Calculated properties

Ga2Al5P7 in R3m, no. 160, As incorporated on the P sublattice (site 5 of 7), on 1 of 21 sublattice sites
functional: PBEsol
substitution energy: 0.3 eV

Si-III, Cr on a lattice site, on 1 of 64 sublattice sites
functional: r2SCAN+rVV10
substitution energy: 1.5 eV

MgY6Ru5 in C2/m, no. 12, Ag incorporated on the Ru sublattice (site 3 of 3), on 1 of 10 sublattice sites
functional: r2SCAN+rVV10
remark: doubtful: it includes the strain energy of another functional's geometry
substitution energy: -0.3 eV

Cu2GeTe3 in Cm, no. 8, Nb incorporated on the Ge sublattice, on 1 of 5 sublattice sites
functional: SOGGA
remark: doubtful: it includes the strain energy of another functional's geometry
substitution energy: 0.6 eV

corundum-type In2O3 in R-3c, no. 167, Pd incorporated on the In sublattice, on 1 of 12 sublattice sites
functional: HSE06
remark: doubtful: it includes the strain energy of another functional's geometry
substitution energy: 4.4 eV

IrNiSi in F-43m, no. 216, Zn incorporated on the Si sublattice, on 1 of 8 sublattice sites
functional: r²SCAN
remark: doubtful
substitution energy: 2.8 eV

Si5C in P-4m2, no. 115, B incorporated on the C sublattice, on 1 of 8 sublattice sites
functional: PET-MAD-S 1.6 (machine-learned potential)
substitution energy: -0.4 eV

Ru5Sn7 in I4mm, Si substituting for Sn (site 3 of 3), 1 in 21
functional: HSE06
remark: doubtful: it includes the strain energy of another functional's geometry
substitution energy: -0.1 eV

Hf2PdCu2 in P4/mbm, no. 127, Cd incorporated on the Pd sublattice, on 1 of 6 sublattice sites
functional: OFR2
remark: doubtful: it includes the strain energy of another functional's geometry
substitution energy: 0.9 eV

Sr3Ag9In2 in C2/m, no. 12, Ca incorporated on the Sr sublattice (18-fold site), on 1 of 6 sublattice sites
functional: r²SCAN
substitution energy: 0.3 eV

rhombohedral Bi, Y on a lattice site, on 1 of 32 sublattice sites
functional: HSE06
substitution energy: -1.0 eV

ordered CdS0.6Se0.4 in Immm, no. 71, Cl incorporated on the S sublattice (site 1 of 2), on 1 of 9 sublattice sites
functional: PBEsol
remark: doubtful: it relaxed to a cell whose proportions differ from the given one's by over 8%
substitution energy: -0.8 eV